Q: What does ωB97M-V//ωB97X-D3(BJ) give for the gas-phase dissociative ionization e⁻ + Si(OMe)3(OtBu) → Si(OMe)3⁺ + OtBu + 2 e⁻ (remark: not checked against measurements)?
A: The thermochemical threshold E_th(0 K) is 11.44 eV.

Task: estimate the ωB97M-V//ωB97X-D3(BJ) result for the gas-phase ion-pair dissociation e⁻ + BH₂I → BHI⁺ + H⁻ + e⁻ (remark: not checked against measurements).
Answer: thermochemical threshold E_th(0 K) 10.92 eV

Task: estimate the rev-vdW-DF2//r2SCAN+rVV10 result for the reaction AsH2* + H* → AsH* + H2(g) (elimination from an adsorbed fragment; the group's H leaves with the other site's H, and its As atom bonds to that site) at two neighbouring atoms of a step's edge (Si-AsH2 and Si-H) on Si(001)-(2×1):H surface with SB steps of the nonrebonded type, bare only at the reaction site (4.73 nm² cell) (remark: not checked against measurements).
Answer: E_act, measured from the start of the reaction coordinate 1.85 eV and reverse reaction barrier relative to the adsorbed product state 1.13 eV

Task: estimate the r²SCAN result for a Ga atom (bonded to 4 O; 2.46 Å from the defect) at interstitial H (charge +1; as a hydroxyl; nearest metals Ga at 2.5 Å, Ga at 2.5 Å, Zn at 2.6 Å, In at 2.9 Å and In at 3.2 Å) in low-density a-InGaZnO₄ model with ρ = 4.75 g·cm⁻³ (remark: not checked against measurements; a learned potential made the glass; the structure isn't a minimum in HSE06; without the cell's charged background, about 0.2 eV higher per unit of positive charge; with the core hole its sign may differ).
Answer: Ga 1s BE shift (initial state only) vs. mean Ga BE of the defect-free film 0.31 eV and Ga 1s binding energy shift without final-state effects, relative to the same atom in the absence of the defect 0.43 eV

Task: estimate the r2SCAN+rVV10 result for a gain peak (mostly the antisymmetric C-H stretch of CH3 bonded to Si) in the infrared difference spectrum (after less before, reacting groups only, field normal to the surface, 20 cm-1 line width) of the step O-H* + SiMe3(NMe2) → O-SiMe3* + HNMe2 on 4H-SiC(0001) passivated with one OH group per surface silicon (1.0 nm² cell) (remark: not checked against measurements; an idealized termination; the product may have lower forms).
Answer: IR intensity gained per cell (single-line equivalent at equal height) 11 km/mol

Task: estimate the PBE0-D3(BJ) result for the gas-phase reaction MoCl(NMe2)4 → MoCl(NMe2)3 + NMe2.
Answer: Mo-L bond length in the reactant (L = leaving ligand, bound through N) 1.966 Å, summed Wiberg-Mayer bond order to the departing ligand 0.92, relaxed stretching force constant of the bond being broken 296 N/m, atoms-in-molecules (AIM) charge on the leaving ligand in the reactant -0.40 e and vertical electronic dissociation energy (unrelaxed fragments) 346 kJ/mol

Q: What does B3LYP-D4/C-PCM with no outer waters give for [Ga(H₂NSO₃)(H₂O)₅]2+ in water (octahedral, singlet, ligand bound by 1 sulfuryl O; ligand, in any protonation state: sulfamate)?
A: The bond length from Ga to the ligand's sulfuryl O is 1.977 Å, the shortest Ga–O(water) distance is 1.993 Å and the longest Ga–water bond distance is 2.007 Å.

Q: What does ωB97M-V//r2SCAN+rVV10 give for atomic Cl adsorbed on amorphous Si3N4 with 4.3 NH2 and 4.3 NH per nm² (coverage 0.86 per nm²) (remark: not checked against measurements; one small patch, and a learned potential made the glass; the surface is metastable, as it has a lower form; a bond of the surface opens)?
A: The electronic adsorption energy ΔE_ads, exothermic negative is -2.06 eV and the adsorption energy using one-half the total energy of free Cl₂ as the zero is -0.81 eV.